## amorphous oxide with a metal composition of In:Ga:Zn = 3:2:1, O atom (bonded to 3 In and 1 Ga; 2.92 Å from the defect) at an O vacancy holding one H (charge +1; as H on metal; the missing O was bonded to 2 In and 1 Ga; nearest metals In at 1.9 Å, In at 2.1 Å, Ga at 2.7 Å, Ga at 3.1 Å and Ga at 3.4 Å)
LAK on r2SCAN geometries results
remark: such values missed their lab check; a learned potential made the glass
electric quadrupole coupling constant C_Q of the O-17 nucleus: 2.88 MHz

## hydroxylated rutile-phase SnO₂(110) with 4.7 on-top OH and 4.7 bridging OH per square nanometre, surface Sn atom (bonded to 5 O, and to O of the adsorbate; 1.9 Å below the adsorbate-free surface's top heavy atom) beside the adsorbed product of the step OH* + AcOH → OAc* + H2O, adsorption density 0.78 nm⁻²
HSE06 ΔSCF on r2SCAN+rVV10 geometries results
remark: its lab check passed, but had no case like this; its calibration, in a metal, may not carry over; the product may have lower forms
E_B(Sn 3d5/2) (adsorbate-free surface E_vac = 0, calibrated to one experimental line): 492.52 eV

## anatase-phase TiO₂ in which 1 La and 1 P replace Ti atoms in a cell of 16 formula units, space group P1, fully optimized lattice, most stable atomic arrangement found, axes referred to ideal anatase with a ≤ b
LDA results
remark: not checked against measurements; includes local shifts around the defects
average polar displacement of Ti along a: 0.002 Å
average polar shift of Ti in the b direction: 0.004 Å
average c-axis polar displacement of titanium atoms: 0.008 Å

## hydroxylated α-Al2O3(0001), with 15.3 bridging OH per nm², reaction O-SiHCl2* + H2O → O-SiHCl(OH)* + HCl (co-reactant's ligand exchange; following O-H* + SiHCl3 → O-SiHCl2* + HCl; the grafted Si is bonded to one O of the surface), 1.37 nm² cell
transition-state theory on RPBE//r2SCAN+rVV10 results
remark: r2SCAN+rVV10 missed its lab check on barriers
log_10 r for barrier crossing from the gas phase (r in s⁻¹ per unoccupied site, p = 1 Torr, T = 100 °C): -4.3
log_10 r for barrier crossing from the gas phase (r in s⁻¹ per unoccupied site, p = 1 Torr, T = 200 °C): -3.1
log_10 r for barrier crossing from the gas phase (r in s⁻¹ per unoccupied site, p = 1 Torr, T = 300 °C): -2.2
log_10 r for barrier crossing from the gas phase (r in s⁻¹ per unoccupied site, p = 1 Torr, T = 400 °C): -1.6
log10 of the rate constant (s⁻¹) for reaction from the adsorbed state at 100 °C: 3.6
log10 of the rate constant (s⁻¹) for reaction from the adsorbed state at 200 °C: 5.4

## Nb₄N₃ (I4/mmm, No. 139), nitrogen-site indium (In_N), most stable of the symmetry-inequivalent sites
optB86b-vdW on r2SCAN geometries results
remark: not checked against measurements
solution energy of In relative to bulk In and N₂: 9.95 eV

## interstitial N atom in the vicinity of the SiO₂/Si₃N₄ interface, 1.7 Å deep in the amorphous SiO₂ measured from interface #1, number of Si bonds 3 for charge +1 e and 2 for charge -3 e
HSE06 results
remark: one site in one model; a metastable level; includes a wider rearrangement of the stack; the defect moves or rebonds away from this site; not converged with the cell's size; its depth differs with its charge; this method missed its lab check
thermodynamic charge-state transition energy (-1/-2) measured from the valence band top of amorphous Si₃N₄: 1.86 eV
trap level (-1/-2) below E_C of a-Si₃N₄: 2.58 eV
thermodynamic charge-state transition energy (-1/-2) measured from the valence band top of amorphous SiO₂: 4.27 eV
trap level (-1/-2) below E_C of a-SiO₂: 3.20 eV
thermodynamic charge-state transition energy (-2/-3) measured from the valence band top of amorphous Si₃N₄: 1.77 eV
trap level (-2/-3) below E_C of a-Si₃N₄: 2.68 eV

## (0001)-oriented β-Si₃N₄ with 6.0 OH and 6.0 NH surface species per nm², band of the Si-O stretch of OH bonded to Si (mixed with the antisymmetric Si-N stretch of NH bonded to two Si; the lower in wavenumber of 2 such; 6 modes per cell), 1.5 nm² supercell
r2SCAN+rVV10 results
remark: such values missed their lab check in r2SCAN+rVV10
intensity-weighted average harmonic wavenumber: 880 1/cm
ω_harm (D in place of H): 904 1/cm

## β-Ga₂O₃, gallium-site magnesium neighboring a gallium vacancy (Mg_Ga–V_Ga), occupying the Ga(4 O, mean 1.84 Å) and Ga(6 O, mean 2.00 Å) sites, net magnetization 1 μB in charge state +1 and 2 μB in charge state 0, metastable configuration in charge states +1 and 0
DD-r2SCAN results
remark: the same atoms are lower as another defect; may be a broken-symmetry spin state; one charge is never the lowest (negative U); the pair isn't bound at some charges; the host also self-traps holes; such barriers missed their lab check, and real ones can be far lower
activation barrier for capture of a hole at charge 0, Marcus model: 0.07 eV

## ZnGaInO₄ (P2/m, No. 10), zinc-site magnesium neighboring a fluorine interstitial (Mg_Zn–Fᵢ), ordered cation arrangement, net magnetization 1 μB (q = 0), 0 μB (q = -1)
r2SCAN results
remark: the same atoms are lower as another defect; such energies were too low in their lab check
vertical emission energy for recombination of a conduction band electron with the defect in charge state 0: 1.21 eV
E_opt (vertical), hole photoionization to the valence band from charge 0: 0.59 eV

## amorphous In-Ga-Zn oxide (In:Ga:Zn = 2:3:1), O atom (bonded to 1 In and 2 Ga; 3.00 Å from the defect) at an O vacancy holding one H (charge +1; as H on metal; the missing O was bonded to 1 In, 1 Ga and 1 Zn; nearest metals In at 1.7 Å, Zn at 2.1 Å, Ga at 2.4 Å, In at 3.2 Å and In at 3.4 Å)
r2SCAN results
remark: not checked against measurements; a learned potential made the glass; includes a lasting rearrangement of the glass; without the cell's charged background, about 0.2 eV higher per unit of positive charge; with the core hole its sign may differ
O 1s binding energy shift without final-state effects, relative to the O average in the defect-free film: 0.08 eV
initial-state contribution to the O 1s binding energy shift, referenced to the same atom with no defect present: -0.10 eV

## wurtzite GaN (P6₃mc, No. 186), gallium-site lithium neighboring nitrogen-site sulfur (Li_Ga–S_N), μ_tot(q = +1) = 2 μB, μ_tot(q = 0) = 1 μB
HISS results
ΔQ (+1/0): 1.95 amu^½ Å
max. atomic displacement, +1/0: 0.20 Å

## amorphous oxide with a metal composition of In:Ga:Zn = 3:1:1, In atom (bonded to 6 O at 2.07 to 2.35 Å) (the higher in coupling of 2 such), defect-free, melt-quenched sample 7
HSE06 on r2SCAN geometries results
remark: such values missed their lab check, which had only other elements; a learned potential made the glass; the sign means little, as η is near 1
indium-115 quadrupolar coupling C_Q: 212 MHz

## ZB GaAs, arsenic-site sulfur neighboring gallium-site tin (S_As–Sn_Ga), global-minimum configuration found for each charge state
DD-r2SCAN results
lowest eigenvalue of the elastic dipole tensor in charge state 0 (positive for lattice expansion): 1.4 eV
middle principal value of the elastic dipole tensor P_ij at q = 0 (positive = expands the crystal): 1.4 eV
maximum eigenvalue of the elastic dipole tensor P_ij for q = 0 (positive = expansive): 13.7 eV

## sphalerite (ZnS), zinc-site iron (Fe_Zn)
r2SCAN results
net atomic charge of Fe from Bader analysis, defect charge state +1: 1.29 e
net atomic charge of Fe from Bader analysis, defect charge state 0: 1.09 e
net atomic charge of Fe from Bader analysis, defect charge state -1: 0.74 e

## CH₃OH* → CH₃O* + H* on Mo(110) already carrying 4.5 × 10¹⁴ N(CH₃)₂/cm², 1.12 nm² surface supercell
harmonic transition-state theory on optB88-vdW//rev-vdW-DF2 results
remark: the same calculation in rev-vdW-DF2 missed its lab check on clean surfaces' barriers; the layer rearranges into a higher form than its reference, and a lower one may exist
200 °C forward rate constant, log10(k/s⁻¹): 10.6
300 °C forward rate constant, log10(k/s⁻¹): 10.8
400 °C forward rate constant, log10(k/s⁻¹): 11.0
log10 of the site-normalized backward rate constant in s⁻¹ at unit coverages, 300 °C: -3.1

## bare w-ZnO(101̄0), surface Zn atom (bonded to 3 O, and to F of the adsorbate; 1.0 Å below the adsorbate-free surface's top heavy atom; one of 3 alike) beside reacted MoF6 (split into F5MoO (with O from the slab, on Zn) and F (on Zn)), adsorption density 0.75 nm⁻²
r2SCAN ΔSCF on r2SCAN+rVV10 geometries results
remark: its lab check passed, but had no case like this; other products may be lower
E_B(Zn 2p3/2) − E_B(substrate Zn 2p3/2): 0.21 eV
Zn 2p3/2 core-level shift excluding final-state screening, relative to the same line of the substrate: -0.02 eV
Zn 2p3/2 XPS shift due to final-state effects, measured from the substrate's own peak: 0.23 eV